Computed values

We ran HSE06 ΔSCF on r2SCAN geometries on C on O's site next to Ge on Si's site in α-quartz SiO2 (P3221) (charge -2, atom: C with 2 Si at 1.75 to 1.79 Å and 1 Ge at 1.81 Å, part of the defect) (remark: such values missed their lab check) and found that its C 1s BE shift referenced to the carbon-on-silicon defect with charge 0 is -12.01 eV.